PBEsol ΔSCF on r2SCAN+rVV10 geometries predicts that a surface Al atom (bonded to 3 N, and to F of the adsorbate; 0.1 Å above the adsorbate-free surface's top heavy atom; Al-N 1.88 to 1.95 Å, Al-adsorbate F 1.66 Å; one of 2 alike) beside reacted WF6 (split into F4W (on Al and N) and 2 × F (on Al)) on clean AlN(10-10) (areal coverage of 1.08 per square nanometer) (remark: its lab check passed, but had no case like this; other products may be lower) has an Al 2p3/2 core-level shift with respect to the substrate line of 0.57 eV.

RPBE//r2SCAN+rVV10 gives the reaction ScBr* + F* + HBr(g) → ScBr2* + HF(g) at a top Sc atom (originally bonded to 5 F) on 5-fold site on the ScF3(100) surface (surface area of 1.62 nm² per cell) (remark: not checked against measurements; a state may be metastable) an energy of reaction for ligand uptake of 0.66 eV.

ωB97M-V/SMD//B3LYP-D4 gives the transition state in the aqueous cleavage of the W-O bond of WO2(OH)-OWO2OH (a cluster model of WO3) by water (3 further explicit waters, in pure water, hydrolysis; at this point: W-O breaks) a Wiberg bond order between the central W and the leaving O of 0.08, a q_IAO(central W) of 2.13 e and an IAO charge q(O) of the leaving atom of -0.80 e.

r2SCAN + a Boltzmann size-effect model gives Al5W [P6322] ((0001) top surface, current in that plane and perpendicular to [11-20], single crystal with fully diffuse surfaces) (remark: not checked against measurements; its bulk resistivity comes from a calculation that missed its lab check) a film resistivity ρ at t = 5 nm, T = 295 K of 29.1 micro-ohm cm, a film resistivity ρ at t = 10 nm, T = 295 K of 20.2 micro-ohm cm and a film resistivity ρ at t = 20 nm, T = 295 K of 15.2 micro-ohm cm.

r²SCAN gives a Ga atom (bonded to 5 O at 1.89 to 2.04 Å) in amorphous InGaZnO4 (a-InGaZnO4) (defect-free quenched configuration #2) (remark: such values missed their lab check; a learned potential made the glass) a nuclear quadrupole coupling constant C_Q of ⁷¹Ga of -10.0 MHz and a η (EFG) of 0.76.

TASK predicts that an O vacancy with 2 La in place of 2 Hf beside it near the interface of amorphous HfO2 on amorphous In2O3 (0.0 Å into the amorphous HfO2 from interface 1) (remark: one site in one model; shallow levels aren't counted; the defect moves or rebonds away from this site) has an energetically favored charge state with the Fermi level at the top of the valence band of amorphous In2O3 of 2 e and a defect charge state with the Fermi level at the conduction band edge of amorphous In2O3 of 0.00 e.

ωB97M-V//r2SCAN+rVV10 gives the reaction Zr* + 4 F* + 2 C2H6(g) → Zr vacancy + ZrF2(C2H5)2(g) + 2 HF(g) at a top Zr atom (originally bonded to 6 F) on β-ZrF4(-111) (1.80 nm² cell) (remark: r2SCAN+rVV10 missed its lab check on which materials etch) a net reaction energy per atom removed of 7.67 eV.

HSE06 on r2SCAN geometries predicts that an In atom (bonded to 6 O; 3.89 Å from the defect) at an O vacancy (charge +2; the missing O was bonded to 2 In and 1 Zn; nearest metals In at 2.1 Å, Zn at 2.2 Å, In at 2.6 Å, In at 3.3 Å and In at 3.4 Å) in amorphous In-Ga-Zn-O (In:Ga:Zn = 10:1:1) (remark: such values missed their lab check, which had only other elements; a learned potential made the glass) has a ¹¹⁵In quadrupole coupling C_Q (eQV_zz/h) of 242 MHz.